First-principles data

Formula; Space group; Case; Method; Remark; Adsorption energy of F by HSE06+D4 [eV]
Lu2MnMo2O12(100) surface; Pbcn, orthorhombic; slab: large; the study of adsorption in HSE06+D4 (starting from r2SCAN's structures); -; 1.71
Ca2Zr3O8(100) surface; C2/m, monoclinic; -; the study of adsorption in HSE06+D4 (starting from r2SCAN's structures); -; 1.93
Sr2HfO4; Pbca; (001) surface; the study of adsorption in HSE06+D4 (starting from r2SCAN's structures); -; 0.65
ordered Sr0.5Ca0.5ZrO3(0001) surface; R-3, rhombohedral; -; the study of adsorption in HSE06+D4 (starting from r2SCAN's structures); -; 1.43
ordered Hf0.75Zr0.25O2(112) surface; I-42m, tetragonal; -; the study of adsorption in HSE06+D4 (starting from r2SCAN's structures); on one of two sides that nearly tie; 0.71